conversion of the ring species cyclo[CH$_2$CH$_2$CH$_2$CH$_2$CH$_2$CH]* to cyclo[CH$_2$CH$_2$CH$_2$CH$_2$CHCH]* with release of H* onto Ir(100) was studied in harmonic transition-state theory on r2SCAN+rVV10//rev-vdW-DF2 (remark: the same calculation in rev-vdW-DF2 missed its lab check on barriers), where its log10 of the forward rate constant in s⁻¹ (200 °C) equals 10.3, its log10 of the forward rate constant in s⁻¹ (300 °C) equals 10.8, its log10 of the forward rate constant in s⁻¹ (400 °C) equals 11.1 and its log10 of the backward rate constant in s⁻¹ (300 °C, per site at unit coverages) equals 3.8.
Within harmonic transition-state theory on RPBE//rev-vdW-DF2, the reaction Mo(CH3C(CH2)(CH3)N)((CH3)3CN)(N(CH3)2)2* → Mo((CH3)3CN)(N(CH3)2)2* + CH3C(CH2)(CH3)N* on Mo/N-terminated β-Mo2N(001) is found to have a log10 of the forward rate constant in s⁻¹ (200 °C) of 1.2, a log10 of the forward rate constant in s⁻¹ (300 °C) of 3.2, a log10 of the forward rate constant in s⁻¹ (400 °C) of 4.7 and a log10 of the backward rate constant in s⁻¹ (300 °C, per site at unit coverages) of 0.0.
Within harmonic transition-state theory on RPBE//rev-vdW-DF2, AlH$_3$Br(ads) → AlH$_2$Br(ads) + H(ads) on Al-terminated D023-ZrAl$_3$(110) is found to have a log10 of the forward rate constant in s⁻¹ (200 °C) of 12.6, a log10 of the forward rate constant in s⁻¹ (300 °C) of 12.7, a log10 of the forward rate constant in s⁻¹ (400 °C) of 12.8 and a log10 of the backward rate constant in s⁻¹ (300 °C, per site at unit coverages) of 9.6.
the reaction Rh(hfac)(CO)2* → Rh(hfac)(CO)* + CO* on Rh(111) precovered with 0.6 hfac per nm² (1.57 nm² cell, hfac: hexafluoroacetylacetonate) was studied in harmonic transition-state theory on optB88-vdW//rev-vdW-DF2 (remark: the same calculation in rev-vdW-DF2 missed its lab check on clean surfaces' barriers; may be too fast, as any rise to the separated fragments isn't counted), where its log10 of the forward rate constant in s⁻¹ (200 °C) equals 9.6, its log10 of the forward rate constant in s⁻¹ (300 °C) equals 10.3, its log10 of the forward rate constant in s⁻¹ (400 °C) equals 10.8 and its log10 of the reaction probability per collision from the gas (300 °C, if the layer doesn't block it) equals 0.0.
Within harmonic transition-state theory on RPBE//rev-vdW-DF2, the reaction Ru(tmm)(CO)3* → Ru(tmm)(CO)2* + CO* on Al-terminated RuAl(100) precovered with 14.9 Al per nm² (1.61 nm² cell, tmm: trimethylenemethane) (remark: the surface itself rearranges; an adsorbed state may be short-lived; the saddle has no imaginary mode on a rigid slab; the layer is metastable; may be too fast, as any rise to the separated fragments isn't counted; the reactant is unbound in this method, so this means little) is found to have a log10 of the forward rate constant in s⁻¹ (200 °C) of 13.0, a log10 of the forward rate constant in s⁻¹ (300 °C) of 13.1 and a log10 of the forward rate constant in s⁻¹ (400 °C) of 13.1.
the reaction Co(CO)$_3$(NO)* → Co(CO)$_3$* + NO* on Si-terminated CoSi$_2$(111) precovered with 5.4 CH$_3$ per nm² (1.12 nm² surface supercell) was studied in harmonic transition-state theory on optB88-vdW//rev-vdW-DF2 (remark: the same calculation in rev-vdW-DF2 missed its lab check on clean surfaces' barriers; the surface itself rearranges; may be too fast, as any rise to the separated fragments isn't counted), where its log10 of the forward rate constant in s⁻¹ (200 °C) equals 8.5, its log10 of the forward rate constant in s⁻¹ (300 °C) equals 9.3 and its log10 of the forward rate constant in s⁻¹ (400 °C) equals 9.8.
H$_2$(ads) → 2 H(ads) on Mo(321) with 7.2 preadsorbed Br atoms per nm² (1.11 nm² surface supercell) was studied in harmonic transition-state theory on rev-vdW-DF2 (remark: this method missed its lab check on clean surfaces' barriers), where its log10 of the forward rate constant in s⁻¹ (200 °C) equals 12.8, its log10 of the forward rate constant in s⁻¹ (300 °C) equals 12.8, its log10 of the forward rate constant in s⁻¹ (400 °C) equals 12.8, its log10 of the backward rate constant in s⁻¹ (300 °C, per site at unit coverages) equals 2.3 and its log10 of the reaction probability per collision from the gas (300 °C, if the layer doesn't block it) equals -0.5.
Within harmonic transition-state theory on r2SCAN+rVV10//rev-vdW-DF2, the reaction SiH3CH3* → CH3* + SiH3* on Si-terminated MnP-type RhSi(011) (axes b < a < c) precovered with 4.4 CH2CHCH2 per nm² (1.58 nm² surface supercell) (remark: the same calculation in rev-vdW-DF2 missed its lab check on clean surfaces' barriers; the barrier may be too high, as the path starts above the reactants' lowest state; the layer rearranges into a higher form than its reference, and a lower one may exist) is found to have a log10 of the forward rate constant in s⁻¹ (200 °C) of -33.2, a log10 of the forward rate constant in s⁻¹ (300 °C) of -25.5, a log10 of the forward rate constant in s⁻¹ (400 °C) of -20.1 and a log10 of the reaction probability per collision from the gas (300 °C, if the layer doesn't block it) of -38.1.
Within harmonic transition-state theory on RPBE//rev-vdW-DF2, the reaction IrCl(CO)3* → Ir(CO)3* + Cl* on Si-terminated IrSi(011) (axes b < a < c) precovered with 7.6 CH3 per nm² (1.57 nm² cell) (remark: an adsorbed state may be short-lived; the saddle has no imaginary mode on a rigid slab; the surface itself rearranges; the layer rearranges into a higher form than its reference, and a lower one may exist; may be too fast, as any rise to the separated fragments isn't counted; the reactant is unbound in this method, so this means little) is found to have a log10 of the forward rate constant in s⁻¹ (200 °C) of -25.0, a log10 of the forward rate constant in s⁻¹ (300 °C) of -19.1 and a log10 of the forward rate constant in s⁻¹ (400 °C) of -15.0.
Within harmonic transition-state theory on r2SCAN+rVV10//rev-vdW-DF2, TiF$_4$(ads) → TiF$_3$(ads) + F(ads) on Al$_3$Ti(110) (Al termination, Al precoverage 17.1 nm⁻²) (1.4 nm² surface supercell) (remark: the same calculation in rev-vdW-DF2 missed its lab check on clean surfaces' barriers; a structure isn't fully relaxed; DFT didn't follow the whole path; may be too fast, as any rise to the separated fragments isn't counted) is found to have a log10 of the forward rate constant in s⁻¹ (200 °C) of 11.0, a log10 of the forward rate constant in s⁻¹ (300 °C) of 11.2, a log10 of the forward rate constant in s⁻¹ (400 °C) of 11.3 and a log10 of the reaction probability per collision from the gas (300 °C) of 0.0.
the dissociation of cyclo[C(CO)CCHCHCH]* into cyclo[CCCHCHCH]* and CO* on Pt(111) was studied in harmonic transition-state theory on optB88-vdW//rev-vdW-DF2 (remark: the same calculation in rev-vdW-DF2 missed its lab check on barriers), where its log10 of the forward rate constant in s⁻¹ (200 °C) equals 4.0, its log10 of the forward rate constant in s⁻¹ (300 °C) equals 5.8, its log10 of the forward rate constant in s⁻¹ (400 °C) equals 7.0 and its log10 of the backward rate constant in s⁻¹ (300 °C, per site at unit coverages) equals 5.3.
the splitting of surface-bound SiCl₂CH₃ into surface-bound SiClCH₃ and one chlorine adatom on the silicon/titanium-terminated (131) face of C54 TiSi₂ (a-axis shortest, c-axis longest) was studied in harmonic transition-state theory on r2SCAN+rVV10//rev-vdW-DF2 (remark: the same calculation in rev-vdW-DF2 missed its lab check on barriers), where its log10 of the forward rate constant in s⁻¹ (200 °C) equals 12.0, its log10 of the forward rate constant in s⁻¹ (300 °C) equals 12.2, its log10 of the forward rate constant in s⁻¹ (400 °C) equals 12.3 and its log10 of the backward rate constant in s⁻¹ (300 °C, per site at unit coverages) equals 7.6.